HfCp(NMe2)3 adsorbed on fluorinated monoclinic ZrO2(-111), with 18.0 F per nm², intact molecule, surface coverage 0.75 nm^-2 by r²SCAN+rVV10 (remark: the surface is metastable, as it has a lower form; a bond of the surface opens) -> shortest bond from adsorbate N to surface Zr 2.21 Å, largest change in Hf-N bond length on adsorption 0.308 Å, largest change in Hf-C bond length on adsorption -0.054 Å, largest change in C-N bond length on adsorption 0.050 Å